First-principles data

| compound | symmetry | theory | result | expt. |
|---|---|---|---|---|
| Lu2TeO6 | P321, trigonal | r²SCAN+rVV10 | calculated E_g (direct) 3.94 eV | - |
| Na3AuS2 | R-3c, rhombohedral | hybrid DFT (HSE06) | calculated E_g (direct) 3.96 eV | - |
| CsTlSr2Cl6 | I4/mmm, tetragonal | hybrid DFT (HSE06) | calculated E_g (direct) 4.68 eV | - |
| Sr2ZrSnO6 | P21/c | hybrid DFT (HSE06) | calculated E_g (direct) 6.00 eV | - |
| Na3(BF4)I2 | P-421m, tetragonal | DFT (PBE) | calculated E_g (direct) 3.59 eV | - |
| Li2MgS2 | P-4m2, tetragonal | r²SCANh | calculated E_g (direct) 4.45 eV; density 1.87 g/cm³; E_compound − E_competing phases 74 meV atom⁻¹ | - |
| Sr2C3ON4(CO3) | P1, triclinic | r²SCAN+rVV10 | calculated E_g (direct) 2.74 eV | - |
| Li12O5(O2) | Pmmm, orthorhombic | hybrid DFT (HSE06) | calculated E_g (direct) 5.70 eV | - |
| Ni9O8F2 | C2/m | r²SCAN+U | calculated E_g (direct) 3.33 eV | - |
| Mn2VSe3 | R3m | hybrid DFT (HSE06) | calculated E_g (direct) 2.53 eV | - |
| Zn(ClO4)2 | R-3, rhombohedral | hybrid DFT (HSE06) | calculated E_g (direct) 7.29 eV | - |
| Ba3PBr3 | P2/m, monoclinic | DFT (r2SCAN) | calculated E_g (direct) 1.51 eV | - |
| TlAgCd2S4 | Pc, monoclinic | hybrid DFT (HSE06) | calculated E_g (direct) 1.18 eV | - |
| RbCuFeF6 | P1, triclinic | DFT (r2SCAN) | calculated E_g (direct) 1.26 eV | - |
| NaVF6 | R-3, rhombohedral | r²SCAN+U | calculated E_g (direct) 3.76 eV | - |
| LiZnPS4 | I-4, tetragonal | r²SCANh | calculated E_g (direct) 4.22 eV; density 2.58 g/cm³; E_compound − E_competing phases -13 meV atom⁻¹ | - |
| CdO | Fm-3m, cubic | HSE06+D3 | calculated E_g (direct) 2.47 eV; density 8.43 g/cm³; E_compound − E_competing phases -321 meV atom⁻¹ | smallest direct gap 2.3 eV (approximate), density 8.15 g/cm³ (rock-salt) |
| Ce3Pd3Bi4 | I-43d | DFT (PBE) | calculated E_g (direct) 0.25 eV | - |
| NaLiY2Te4 | Imma, orthorhombic | hybrid DFT (HSE06) | calculated E_g (direct) 1.73 eV | - |
| CsKTeI4 | P-1, triclinic | hybrid DFT (HSE06) | calculated E_g (direct) 2.32 eV | - |
| MnPd3O4 | Cmmm, orthorhombic | hybrid DFT (HSE06) | calculated E_g (direct) 1.61 eV; density 7.22 g/cm³ | - |
| LiBaSb | P-6m2, hexagonal | HSEsol | calculated E_g (direct) 1.27 eV; calculated fundamental gap including spin–orbit effects 1.05 eV; density 4.76 g/cm³; E_compound − E_competing phases 22 meV atom⁻¹ | - |
| Cs3CrO4F | I4/mcm, tetragonal | DFT (PBE) | calculated E_g (direct) 3.01 eV | - |
| P2H4 | P21/c | hybrid DFT (HSE06) | calculated E_g (direct) 4.23 eV | - |
| RbICl2 | R-3m, rhombohedral | hybrid DFT (HSE06) | calculated E_g (direct) 3.54 eV | - |
| Rb2CrO3 | C2/m, monoclinic | r²SCAN+U | calculated E_g (direct) 1.89 eV | - |
| NiMn12Cl21F5 | P1, triclinic | r²SCAN+U+rVV10 | calculated E_g (direct) 2.50 eV | - |
| TlLu(SeO3)2 | P-3m1 | hybrid DFT (HSE06) | calculated E_g (direct) 5.02 eV | - |
| defect chalcopyrite CdAl2Te4 | I-4, tetragonal | hybrid DFT (HSE06) | calculated E_g (direct) 2.57 eV | - |
| CsAgS | P213, cubic | hybrid DFT (HSE06) | calculated E_g (direct) 2.27 eV | - |
| Y3BiSe2S4 | P21/m, monoclinic | hybrid DFT (HSE06) | calculated E_g (direct) 2.53 eV | - |
| Rh2Sb3P3 | R-3, rhombohedral | hybrid DFT (HSE06) | calculated E_g (direct) 0.21 eV | - |